We ran RPBE on substitutional P on Si sites at the (101) twin boundary of MnP-type NiSi (area per solute atom of 1.01 nm²) (remark: not checked against measurements; the fracture surfaces are metastable) and found that its Rice-Wang change in the work of separation per solute atom (negative if embrittling) (solute at its most stable site on either fracture surface) is -0.88 eV.